First-principles data

[DFT-r2SCAN] Na2DyReO6 (space group P21/c, monoclinic): heat of formation = -2.41 eV/atom
[r2SCAN+U+rVV10] TiVO4(OH) (space group P-1, triclinic), (01-2) facet: surface energy σ = 0.86 J/m²
[r2SCAN+rVV10] NaCaAsO4 (space group Cmcm, orthorhombic): conduction-band effective mass = 0.47 m_0
[DFT-r2SCAN] Zr2Si3Se (space group Cmcm, orthorhombic): incompressibility = 115 GPa
[DFT-r2SCAN] NaSr4GdYAl(BO3)6 (space group P1): density = 4.40 g cm⁻³, ΔE vs. competing phases = 15 meV/atom, cohesion energy = 6.48 eV/atom
[r2SCAN+rVV10] Ir7As5Te2Se9 (space group P1, triclinic): heat of formation = -0.48 eV/atom
[r2SCAN+rVV10] Li2Te (space group Pnma, orthorhombic): density = 3.70 g cm⁻³, ΔE vs. competing phases = 43 meV/atom, cohesion energy = 3.05 eV/atom; vs observed: Li2Te (Fm-3m): cohesive energy = 2.97 eV per atom (heats of formation); Li2Te (fluorite, Fm-3m): density = 3.39 g/cm³ (X-ray)
[HSEsol] MgRu(SO4)2 (space group C2/m, monoclinic): calculated direct band gap = 3.47 eV, calculated energy gap including spin-orbit interaction = 3.43 eV, density = 4.04 g cm⁻³, ΔE vs. competing phases = 47 meV/atom
[DFT-r2SCAN] ω-FeCu2Al7: shear modulus G = 80 GPa, Young's modulus = 196 GPa
[DFT-r2SCAN] ThW6S8 (space group R-3, rhombohedral), point defect Vac_S (q = 0), under sulfur-rich conditions: ΔEf = 3.61 eV
[DFT-r2SCAN] Sc6Ta3C6S2Cl (space group P-3m1, trigonal): magnetization M = 0.00 μB/atom
[DFT-r2SCAN] PbBi2S4 (space group R-3m, rhombohedral), point defect Vac_Bi (q = 0): change in total cell magnetization due to one vacancy = 1 μ_B
[DFT-r2SCAN] Ba24IrO(BO2)(BO3)7P7(201) (space group Cm, monoclinic) (remark: may be polar): surface energy σ = 0.63 J/m²
[DFT-HSE06] LiCuZnSiS4 (space group P-421m, tetragonal): cell volume per atom = 19.6 A^3/atom
[r2SCANh] Ba3AlN3 (space group P21/c): calculated direct band gap = 2.22 eV, calculated energy gap including spin-orbit interaction = 2.13 eV, density = 5.83 g cm⁻³, ΔE vs. competing phases = 61 meV/atom
[DFT-r2SCAN] Sm5Pt2Bi (space group I4/mcm, tetragonal): cell volume per atom = 27.6 A^3/atom